transition-state theory on r²SCAN+rVV10 predicts that the reaction SiMe3(NHSiMe3) → hmds* + H* (by N-H scission; SiMe3(NHSiMe3) = hexamethyldisilazane) on bare Mo(110) surface (1.12 nm² periodic slab, gas held at 10 Pa) (remark: this method missed its lab check on sticking probabilities; with estimated vibrations) has a log10 of the prefactor of the reaction from the adsorbed state in s⁻¹ (250 °C) of 13.5 and a log10 of the rate constant of the reaction from the adsorbed state in s⁻¹ (250 °C) of 6.8.
B2GP-PLYP-D3(BJ)//ωB97X-D3(BJ) gives the gas-phase dissociation AlCl2(StBu) → AlCl2 + StBu (remark: not checked against measurements) a bond dissociation energy at 0 K of 3.82 eV.
RPBE//r²SCAN+rVV10 gives butyltrihydroxysilane adsorbed on bare Cu(111) (0.88 nm² cell) (remark: not checked against measurements; crowded by its periodic images) a molecular adsorption energy (negative if bound) of 0.54 eV.
a collision-limit estimate on ωB97M(2)//PBE0-D3(BJ) predicts that the gas-phase reaction [AlH2(NEt2)]2 → 2 AlH2(NEt2) (remark: not checked against measurements) has a log10 of an upper bound on the high-pressure rate constant in s⁻¹ (200 °C) of -4.9, a log10 of an upper bound on the high-pressure rate constant in s⁻¹ (300 °C) of -0.4 and a log10 of an upper bound on the high-pressure rate constant in s⁻¹ (400 °C) of 2.6.
transition-state theory on PBE0-D3(BJ) gives the gas-phase reaction RhF3 + H2 → RhHF2 + HF (remark: not checked against measurements; oxidative addition wasn't searched) a log10 of the rate per molecule in s⁻¹ under 100 Pa of the co-reactant (200 °C) of 1.9, a log10 of the rate per molecule in s⁻¹ under 100 Pa of the co-reactant (300 °C) of 2.2 and a log10 of the rate per molecule in s⁻¹ under 100 Pa of the co-reactant (400 °C) of 2.5.
RPBE on r²SCAN geometries gives slip by [001] on (110) in IrAl (Pm-3m) (under 3% tensile strain along the plane's normal, counting the work against that constant stress) (remark: not checked against measurements) a unstable stacking fault energy (relaxed only along the normal) of 920 mJ/m².
r²SCAN+rVV10 gives one HF molecule in densified amorphous SiO2 (at one cell's bottleneck, in a ring of 6 Si and 6 O atoms, centred 1.8 Å from the nearest atom of the undisturbed glass, closest contact H to O 1.38 Å) (remark: not checked against measurements; the glass is a bond-switching model) a barrier to permeation (highest point of the easiest path through the glass, relative to the free gas) of 1.01 eV, a barrier to diffusion (highest point of the easiest path through the glass, relative to the lowest site) of 1.50 eV and a zero-point correction to the barrier to permeation of 0.10 eV.
PBEsol on HSE06 geometries predicts that the Au-C pair (Au_Si–C_i) in Si (charge -2, spin 1/2, about Cs symmetry, nucleus: Au with 5 Si at 2.42 to 2.52 Å, part of the defect, 3.48 Å from the atom with the most spin) (remark: another electronic state than HSE06's) has a net spin on the atom (in its Voronoi cell) of 0.108 electrons.
HSE06 on r²SCAN geometries gives an O atom (bonded to 3 In; 3.25 Å from the defect) at interstitial H (charge -1; as a hydroxyl; nearest metals In at 2.7 Å, In at 2.8 Å, In at 2.8 Å, Ga at 2.8 Å and Ga at 2.9 Å) in underdense amorphous InGaZnO4 of density 4.75 g/cm³ (remark: such values missed their lab check; a learned potential made the glass; it may ionize in a larger cell; metals trap two of the electrons, and in HSE06 such forms are almost never as stable as charge +1; includes a lasting rearrangement of the glass) a quadrupole coupling C_Q of ¹⁷O of 5.29 MHz.
PBEsol on r²SCAN+rVV10 geometries predicts that a ferroelectric o-phase (Pca21) HfO2 (001) layer between two grounded Ir (111) contacts (thickness 8 cation planes, fcc-Ir strained in plane to the ferroelectric, atomically sharp interfaces, monodomain, polarization with respect to the cubic fluorite phase) (remark: not checked against measurements; the electrode is strained by up to 6.4%) has an out-of-plane electric field in the film (negative if it opposes the polarization) of 0.2 MV/cm.
rev-vdW-DF2 predicts that (2,4-dimethylpentadienyl)(ethylcyclopentadienyl)ruthenium adsorbed on Ru(0001), with a quarter layer of O in hcp hollows (2×2) (non-dissociative adsorption, θ = 0.99 nm⁻²) (remark: not checked against measurements) has an adsorption energy (negative if bound) of -1.29 eV.
scalar-relativistic r²SCAN gives an isolated pair of neutral Cs and W atoms (lowest electronic state found, spin-unrestricted) a net number of unpaired spins (0.4 Å apart) of 1, a net number of unpaired spins (0.45 Å apart) of 1, a net number of unpaired spins (0.5 Å apart) of 1, a net number of unpaired spins (0.6 Å apart) of 1, a net number of unpaired spins (0.7 Å apart) of 3 and a net number of unpaired spins (0.8 Å apart) of 1.
r²SCAN+rVV10//rev-vdW-DF2 gives the reaction SiH3N(C(CH3)(NCH3))(CH3)* → Me-amd* + SiH3* on Si-terminated NiSi2(111) (Me-amd: N,N'-dimethylacetamidinate) (remark: not checked against measurements) a reaction energy (each species adsorbed separately) of -0.94 eV.
transition-state theory on optB88-vdW//r²SCAN+rVV10 predicts that the reaction O-H* + RuCp2 → O-Ru(C5H5)* + CpH (RuCp2 = bis(cyclopentadienyl)ruthenium) on (0001) surface of wurtzite CoO bearing 5.7 bridging OH groups per square nanometre, representing cobalt native oxide (1.40 nm² periodic slab, gas held at 10 Pa) (remark: r2SCAN+rVV10 missed its lab check on sticking probabilities; this method nearly closes the oxide's gap; with estimated vibrations) has a log10 of the net rate per site in s⁻¹, ignoring competing reactions (150 °C) of -9.6, a log10 of the net rate per site in s⁻¹, ignoring competing reactions (250 °C) of -7.7, a log10 of the net rate per site in s⁻¹, ignoring competing reactions (350 °C) of -6.4 and a log10 of the net rate per site in s⁻¹, ignoring competing reactions (450 °C) of -5.4.
CCSD(T)//ωB97X-D3(BJ) predicts that the dissociation of gaseous AsBr into As and Br atoms (remark: not checked against measurements) has a bond dissociation energy at 0 K of 2.45 eV.
r2SCAN meta-GGA gives CoSi2 (Fm-3m) (fluorite phase, compressive loading parallel to [111], uniaxial stress condition) (remark: past the first instability in r2SCAN) a transverse strain (perpendicular to the load and to [1-10], at 8% compressive strain) of 2.3 %, a transverse strain (perpendicular to the load and to [1-10], at 10% compressive strain) of 2.8 %, a transverse strain (perpendicular to the load and to [1-10], at 12% compressive strain) of 3.5 %, a transverse strain (perpendicular to the load and to [1-10], at 14% compressive strain) of 4.0 %, a transverse strain (perpendicular to the load and to [1-10], at 16% compressive strain) of 4.6 % and a transverse strain (perpendicular to the load and to [1-10], at 18% compressive strain) of 5.4 %.